W2Co2CuAl3 [Pmmm], +1.5% (100) biaxial strain
functional: DFT (PBE)
cell volume per atom: 13.6 Å3/atom

BaSnZr2O6 [P4/mmm]
functional: DFT (PBEsol)
cell volume per atom: 14.4 Å3/atom